VNbO$_4$ (P$\bar{6}$m2, #187), Va$_\text{Nb}^{0}$ defect, calculated in a cell of 24 atoms
functional: LDA
electronic density of states near the Fermi level (within about 0.4 eV): 0.521 states/eV per atom
degree of spin polarisation around E$_F$: -7.88 %
total magnetic moment per cell: 2.184 μ_B
largest atomic spin magnetic moment: 0.544 μ_B

WMo$_2$Ge$_3$Si$_3$ (Cm, #8), v$_\text{Mo}^{0}$ defect (next to 6 Ge and 4 Si), calculated in a cell of 27 atoms
functional: HSE06
electronic density of states near the Fermi level (within about 0.4 eV): 0.117 states/eV per atom

Mn$_3$Fe$_2$Si$_3$ (P6$_3$/mcm, #193), Ni$_\text{Mn}$ defect, sublattice concentration 1/12
functional: r2SCAN
electronic density of states near the Fermi level (within about 0.4 eV): 0.505 states/eV per atom
degree of spin polarisation around E$_F$: -36.67 %
total magnetic moment per cell: 44.36 μ_B
largest atomic spin magnetic moment: 3.089 μ_B

C15 ZrCo2 (Fd-3m), Hf substituting for Zr, 1 in 8
functional: HSE06
electronic density of states near the Fermi level (within about 0.4 eV): 0.815 states/eV per atom

cesium rubidium mercury fluoride (CsRbHgF6) (P3m1, no. 156), neutral cesium self-interstitial, 27 atoms/cell
functional: HSE06
electronic density of states near the Fermi level (within about 0.4 eV): 0.528 states/eV per atom

rock salt InAs (Fm$\bar{3}$m, #225), Au$_\text{In}$ defect, sublattice concentration 1/27
functional: PBEsol
remark: doubtful
electronic density of states near the Fermi level (within about 0.4 eV): 0.455 states/eV per atom

Th3P4-type Pa$_3$As$_4$, P$_\text{As}$ defect, sublattice concentration 1/16
functional: HSE06
electronic density of states near the Fermi level (within about 0.4 eV): 0.907 states/eV per atom

Sc$_4$IrPt$_2$Zn (R$\bar{3}$m, #166)
functional: r²SCAN+SOC
electronic density of states near the Fermi level (within about 0.4 eV): 0.497 states/eV per atom